At the hybrid DFT (HSE06) level, magnesium germanium phosphide (No. 115) (-1.5% uniaxial strain along [100], other dimensions held) shows a calculated minimum vertical band gap of 1.086 eV, an E(ε) − E(0) of 2.276 meV atom⁻¹ and a tension-positive uniaxial stress of -2.169 GPa. When unstrained MgGeP2 (sphalerite, F-43m) is measured, the band gap is 2.0 eV.

At the DFT (LDA) level, TiPt<sub>2</sub>SSe<sub>5</sub> (No. 156) (remark: doubtful: it includes the strain energy of another functional's geometry) shows a formation energy from the elements of -0.6 eV per atom.